Computed values

When CaRu3O12 in R3c is calculated with r2SCAN meta-GGA, the V/N is 18.6 Å3/atom. We ran r2SCAN meta-GGA on Li2MgBr4 in Cmmm and found that its vibrational free energy F_vib at T = 50 K is 26 meV/atom, its vibrational free energy F_vib at T = 100 K is 21 meV/atom, its vibrational free energy F_vib at T = 200 K is -1 meV/atom, its vibrational free energy F_vib at T = 298 K is -35 meV/atom, its vibrational free energy F_vib at T = 600 K is -182 meV/atom and its vibrational free energy F_vib at T = 1000 K is -437 meV/atom. When SnGeTe2 in R3m (evaluated at temperature T = 300 K) is calculated with r²SCAN+rVV10, the κ-weighted median phonon group velocity for transport along the most conductive direction is 0.97 km s⁻¹ and the median heat-carrier lifetime in the most thermally conductive direction is 15 ps. When AgCoPO4 in P-1 is calculated with r²SCAN+U, the average on-site force constant of Ag is 72 N/m, the average on-site force constant of Co is 165 N/m, the average on-site force constant of P is 953 N/m and the average on-site force constant of O is 323 N/m. When MgHfWO6 in P4_2nm is calculated with r2SCAN meta-GGA, the vibrational free energy F_vib at T = 50 K is 70 meV/atom, the vibrational free energy F_vib at T = 100 K is 69 meV/atom, the vibrational free energy F_vib at T = 200 K is 60 meV/atom, the vibrational free energy F_vib at T = 298 K is 45 meV/atom, the vibrational free energy F_vib at T = 600 K is -37 meV/atom and the vibrational free energy F_vib at T = 1000 K is -202 meV/atom. We ran r2SCAN meta-GGA on matlockite-type BaHCl (remark: without LO-TO splitting) and found that its highest-frequency Γ mode without LO–TO splitting is 895 cm-1. We ran r2SCAN meta-GGA on SrB4O7 in Pmn2_1 and found that its elastic modulus c44 is 118 GPa, its elastic modulus c55 is 136 GPa and its elastic modulus c66 is 131 GPa. When CdZn4Te4S in Imm2 is calculated with r²SCAN with spin–orbit coupling, the intrinsic carrier density at 900 K is 3.2e+15 per cm³. We ran r2SCAN meta-GGA on SrMg2CrN4 in Pmn2_1 (remark: signs depend on the cell's orientation) and found that its piezoelectric matrix element d15 (strain-charge form) is 1.2 pC/N, its piezoelectric matrix element d24 (strain-charge form) is 23.1 pC/N, its piezoelectric matrix element d31 (strain-charge form) is 8.6 pC/N, its piezoelectric matrix element d32 (strain-charge form) is -4.0 pC/N and its piezoelectric matrix element d33 (strain-charge form) is -6.2 pC/N. When CoRh3 in Pm-3m is calculated with DFT (PBEsol), the ω_p for majority-spin electrons is 4.9 eV, the density of states at the Fermi energy in the majority spin channel is 0.80 per eV per atom, the majority-spin electron–phonon coupling constant λ is 0.37, the transport e-ph coupling strength of majority-spin electrons is 0.46, the ħω_p (minority spin) is 5.5 eV and the Fermi-level DOS of minority-spin electrons is 0.68 per eV per atom. When Mg2PtAg in Fm-3m is calculated with r2SCAN meta-GGA, the ħω_p is 7.8 eV, the root-mean-square Fermi velocity is 1.13 ×10⁶ m/s, the Fermi-level density of states g(E_F) summed over spin is 0.30 per eV per atom, the EPC constant λ is 0.25, the λ_tr is 0.25 and the phonon energy at which the cumulative transport electron-phonon coupling reaches half its total is 9.5 meV. When CsGdS2 in R-3m is calculated with r²SCAN+rVV10, the enthalpy of formation is -2.14 eV atom⁻¹. When CaZn2TeO6 in R3 is calculated with r2SCAN meta-GGA, the spontaneous polarization is 49.1 μC cm⁻², the switching energy barrier ΔE (upper limit) is 38.7 meV/atom, the upper bound on the polar well depth is -13.2 meV/atom, the intrinsic coercive field E_c (upper bound) is 31.6 MV/cm and the E_nonpolar − E_polar is -13.2 meV/atom. We ran r2SCAN meta-GGA on SrCuSbOSe2 in P2_1/m and found that its √⟨u_a²⟩ of Se at 298 K is 0.101 angstrom, its rms vibrational amplitude of Se in the b direction at 298 K is 0.097 angstrom and its r.m.s. amplitude of thermal vibration of Se along the c-axis at T = 298 K is 0.109 angstrom. When SrCa2P2 in P-3m1 (evaluated at temperature T = 300 K) is calculated with r²SCAN+rVV10, the median heat-carrier MFP is 39 nm, the median velocity of the phonons responsible for heat conduction is 3.1 km s⁻¹ and the median lifetime of heat-carrying phonons is 11 ps. When AgCrO2 in P2/c (evaluated at temperature T = 600 K) is calculated with r²SCAN+U, the lattice contribution to the thermal conductivity parallel to a is 18 W/(m K), the phonon thermal conductivity along b is 18 W/(m K) and the lattice thermal conductivity κ_l in the c direction is 18 W/(m K).